Simulation summary

PtRh₂ (#139) | DFT-LDA | density of states within about 0.2 eV of the Fermi level 1.570 states/eV per atom | mean Fermi velocity 4.280 10⁵ m/s
SnAu₃Sb₂ (#139), (100) surface, slab thickness = 6.0 Å | vdW-DF2 | density of states within about 0.2 eV of the Fermi level 0.526 states/eV per atom
PdTa₃ (#65), (100) surface, slab thickness = 5.2 Å | r2SCAN meta-GGA | density of states within about 0.2 eV of the Fermi level 1.016 states/eV per atom
Ag₃Pt (#166), (112̄0) surface, slab thickness = 8.4 Å | r2SCAN meta-GGA (remark: doubtful) | density of states within about 0.2 eV of the Fermi level 0.389 states/eV per atom
MoW₂ZrN₂ (#99), (110) surface, slab thickness = 6.4 Å | optPBE-vdW | density of states within about 0.2 eV of the Fermi level 0.704 states/eV per atom
Au2Cu, (001) film, about 11 Å thick, with Pd for the outermost Au | r2SCAN meta-GGA | density of states within about 0.2 eV of the Fermi level 0.433 states/eV per atom
Rh2ZnIn5 (P42/m), (001) surface, 7.1 Å film | HSE06 hybrid DFT | density of states within about 0.2 eV of the Fermi level 0.352 states/eV per atom
FeSc₂Mg (#123) | DFT-LDA | density of states within about 0.2 eV of the Fermi level 0.525 states/eV per atom
PdTi₅ (#65), (100) surface, slab thickness = 8.7 Å | r2SCAN meta-GGA | density of states within about 0.2 eV of the Fermi level 1.400 states/eV per atom
In₃Sc₂Sr (#123), (101) surface, slab thickness = 10.4 Å | HSE06 hybrid DFT | density of states within about 0.2 eV of the Fermi level 0.454 states/eV per atom
NiCo₂Ta (#166), (0001) surface, slab thickness = 6.2 Å | GGA-PBEsol | density of states within about 0.2 eV of the Fermi level 1.030 states/eV per atom | spin polarisation near the Fermi level -68.26 % | largest spin moment on one atom 0.794 μB
Pt3SeTe5 (P31m), (10-10) surface, 12.1 Å film | r2SCAN meta-GGA | density of states within about 0.2 eV of the Fermi level 0.351 states/eV per atom
BaSrPt2Ga2 (P-3m1) | r2SCAN+SOC | density of states within about 0.2 eV of the Fermi level 0.540 states/eV per atom
Mg2LaPt (Cmcm), (010) surface, 5.2 Å film | r2SCAN+SOC (remark: doubtful) | density of states within about 0.2 eV of the Fermi level 0.699 states/eV per atom
AgMo₆ (#69), (010) surface, slab thickness = 8.8 Å | BEEF-vdW | density of states within about 0.2 eV of the Fermi level 0.933 states/eV per atom
Cu₄PdMg₅ (#123), (110) surface, slab thickness = 4.4 Å | GGA-PBEsol | density of states within about 0.2 eV of the Fermi level 0.482 states/eV per atom
NbTaGe₄ (#12), (010) surface, slab thickness = 10.1 Å | r2SCAN+SOC | density of states within about 0.2 eV of the Fermi level 0.463 states/eV per atom
Ru4Ni (Immm), (001) surface, 19.6 Å film | DFT-LDA | density of states within about 0.2 eV of the Fermi level 1.068 states/eV per atom
Hf2MnIn (P4/mmm), (110) surface, 4.4 Å film | GGA-PBEsol | density of states within about 0.2 eV of the Fermi level 1.031 states/eV per atom
FeNb₂ (#140), (100) surface, slab thickness = 6.0 Å | PBEsol+SOC | density of states within about 0.2 eV of the Fermi level 1.290 states/eV per atom | largest spin moment on one atom 2.051 μB | largest orbital moment on one atom, in size 0.067 μB
CaAg2Zn2 (I4/mmm), (100) surface, 8.3 Å film | DFT-LDA (remark: doubtful) | density of states within about 0.2 eV of the Fermi level 0.481 states/eV per atom
AlCo₂Zr₂ (#71), (010) surface, slab thickness = 10.4 Å | r2SCAN meta-GGA | density of states within about 0.2 eV of the Fermi level 0.757 states/eV per atom
GaPd₂LaGe (#129), (100) surface, slab thickness = 6.5 Å | r2SCAN+rVV10 | density of states within about 0.2 eV of the Fermi level 0.662 states/eV per atom
Ti2IrRh (Cmcm), (001) surface, 6.4 Å film | HSE06 hybrid DFT | density of states within about 0.2 eV of the Fermi level 0.600 states/eV per atom
Sn₂CuAuPd (#156), (112̄0) surface, slab thickness = 8.8 Å | AM05 | density of states within about 0.2 eV of the Fermi level 0.378 states/eV per atom
Ga₂Fe₃ (#166) | PBEsol+SOC | density of states within about 0.2 eV of the Fermi level 0.618 states/eV per atom | largest spin moment on one atom 1.984 μB | largest orbital moment on one atom, in size 0.059 μB
Ni₆Pd₂N, (111) film, about 8 Å thick, orientation given in the ordered crystal's axes, with vanadium in place of the outermost nickel | DFT-LDA | density of states within about 0.2 eV of the Fermi level 1.244 states/eV per atom
BiNi₂LaSb (#129), (100) surface, slab thickness = 4.5 Å | MS-PBEl | density of states within about 0.2 eV of the Fermi level 0.644 states/eV per atom
AgMgSr (#129), (100) surface, slab thickness = 9.1 Å | r2SCAN meta-GGA | density of states within about 0.2 eV of the Fermi level 0.535 states/eV per atom
WGe2, (101) film, about 12 Å thick | r2SCAN meta-GGA | density of states within about 0.2 eV of the Fermi level 0.379 states/eV per atom
AlInAg₆ (#148), (112̄0) surface, slab thickness = 11.5 Å | optB86b-vdW | density of states within about 0.2 eV of the Fermi level 0.279 states/eV per atom
PdPt₃W₂ (#25), (110) surface, slab thickness = 9.0 Å | r2SCAN+rVV10 | density of states within about 0.2 eV of the Fermi level 0.536 states/eV per atom